According to r2SCAN on r2SCAN+rVV10 geometries, an isolated ZnO(10-10) slab of 6 cation planes built from the P6_3mc wurtzite phase (2×1 cell, bare, 2 N on O sites and 1 O vacancy per 34 Å² cell, dopants in the second cation layer) (remark: not checked against measurements) has a solution energy (taking up NH3 and giving off H2O) of 2.720 eV per N and a change on doping in the vacuum-level step (face near the dopants minus far face) of -0.42 eV. At the r2SCAN+rVV10 level, a free-standing (101) film of 6 cation layers cut from tetragonal (P42/nmc) Hf0.5Zr0.5O2 (indexed on a 3.6 × 3.6 × 5.2 Å cell, Hf and Zr in alternate planes, with 2 H2O taken up on each face, doped with 2 N for O and 1 O vacancy per 45 Å² cell, dopants in the middle layers) (remark: not checked against measurements) shows a solution energy (taking up NH3 and giving off H2O) of 2.751 eV per N. According to LDA on r2SCAN+rVV10 geometries, a vacuum-separated HfO2 (111) slab containing 6 cation planes and constructed from the non-centrosymmetric orthorhombic structure (space group Pca2_1) (polar axis c, with 1 × (OH⁻ added on the positive face and H⁺ added on the negative face), doped with 2 N for O and 1 O vacancy per 45 Å² cell, dopants in the middle layers) (remark: not checked against measurements; the doped film is only metastable) has a solution energy (taking up NH3 and giving off H2O) of 3.117 eV per N. According to one-shot HSE06 on r2SCAN+rVV10 orbitals and geometries, a free-standing (110) film of 6 cation layers cut from rutile (P42/mnm) GeO2 (2×1 cell, bare, doped with 2 N for O and 1 O vacancy per 36 Å² cell, dopants in the outermost cation layer) (remark: not checked against measurements) has a solution energy (taking up NH3 and giving off H2O) of 1.451 eV per N.